Within r²SCAN, cubic Sr₃PbO₄ [Pm-3m, cubic] is found to have a formation energy per atom of -2.5 eV atom⁻¹. Pb2HgTiO5 [P4mm] was studied in r²SCAN, where its net magnetization equals 0.0 μB/atom.